{"formula": "Cs2GeF6", "sg": "Fm-3m", "xc": "PET-MAD-S 1.6 (machine-learned potential)", "bulk modulus [GPa]": 19}
{"formula": "MoHfN₂Cl₂", "case": "free-standing 2D crystal", "xc": "GGA-PBEsol", "density of states within about 0.2 eV of the Fermi level [states/eV per atom]": 0.341}
{"formula": "rutile SnO₂", "sg": "P4₂/mnm", "case": "(001) biaxial strain, ε = +1%", "xc": "GGA-PBEsol", "remark": "doubtful", "calculated smallest direct gap [eV]": 0.920, "measured": "unstrained SnO2 (rutile, P42/mnm): band gap = 3.5 eV"}
{"formula": "HfZrSiO₆", "sg": "P2", "case": "under uniaxial strain of +4.5% in the [010] direction", "xc": "GGA-PBEsol", "electron effective mass [electron masses]": 0.64}
{"formula": "ordered PbS₀.₇₅Se₀.₂₅", "sg": "R-3m", "xc": "optB88-vdW", "volume [Å³ per atom]": 28.3}
{"formula": "Ti₂YKO₆", "sg": "Amm2", "xc": "GGA-PBEsol", "hole mass (harmonic mean over directions) [m_e]": 1.301}
{"formula": "GaAlSc₂P₄", "sg": "P4/mmm", "xc": "PET-MAD-S 1.6 (machine-learned potential)", "elastic constant C44 [GPa]": 32.60}
{"formula": "Sc2InN3", "sg": "P-3m1", "xc": "GGA-PBE", "elastic constant C33 [GPa]": 364.6, "elastic constant C44 [GPa]": 92.04}
{"formula": "Hf₃CN₂", "sg": "P6₃22", "case": "(0001) biaxial strain, ε = +2.4%", "xc": "revPBE", "density of states within about 0.4 eV of the Fermi level [states/eV per atom]": 0.294}
{"formula": "GaInScN₃", "sg": "Cm", "xc": "PET-OMAD-S (machine-learned potential)", "shear modulus (Hill average) [GPa]": 55.91, "Young's modulus (Hill average) [GPa]": 148.9}
{"formula": "SnCdO₂", "sg": "P2₁/m", "case": "P = 4 GPa", "xc": "GGA-PBE", "electron effective mass [electron masses]": 0.39}
{"formula": "TaIrO4", "sg": "Cmmm", "xc": "CHGNet 0.3.0 (machine-learned potential)", "volume [Å³ per atom]": 11.6}